VHf₂NbO₈ [Cmm2]; GGA-PBE (remark: doubtful: it includes the strain energy of another functional's geometry); formation enthalpy: -2.92 eV per atom